Simulation summary

hybrid DFT (HSE06) run on 3C-SiC, Zn-for-Si substitution (Zn_Si), 3C polytype, charge -1, spin 1/2, about C3v symmetry, nucleus: C with 4 Si at 1.88 to 1.90 Å, 2.93 Å from the atom with the most spin, mean of 3 alike finished: A_iso(¹³C) = 13.5 MHz, axial component b of the carbon-13 hyperfine tensor (A∥ = a + 2b) = 5.00 MHz, Voronoi spin population of the atom = 0.045 electrons, s-projected spin magnetization within the atom's PAW sphere = 0.003 electrons, site-projected net spin of p character (PAW sphere) = 0.027 electrons
r2SCAN on HSE06 geometries run on C [Fd-3m], Re on C's site, charge +1, spin 1, about Td symmetry, nucleus: C with 4 C at 1.54 Å, 3.57 Å from the atom with the most spin, mean of 6 alike (remark: in a test radical the isotropic part was over 25% off the all-electron value) finished: A_iso(¹³C) = 0.15 MHz, axial component b of the carbon-13 hyperfine tensor (A∥ = a + 2b) = 0.43 MHz